- low-density a-InGaZnO<sub>4</sub> model with ρ = 5.53 g·cm⁻³, Ga atom (neighbours O at 1.81, 1.84 and 1.89 Å; H at 1.63 Å; nearest metal Ga at 2.99 Å; 1.63 Å from the defect) at an O vacancy holding one H (charge +1; as H on metal; the missing O was bonded to 1 In, 1 Ga and 1 Zn; nearest metals Ga at 1.7 Å, Zn at 2.0 Å, In at 2.3 Å, Ga at 2.8 Å and Ga at 3.3 Å): DFT-r2SCAN (remark: such values missed their lab check; a learned potential made the glass; includes a lasting rearrangement of the glass) ⁷¹Ga quadrupolar coupling constant C_Q 16.1 MHz, η<sub>Q</sub> 0.49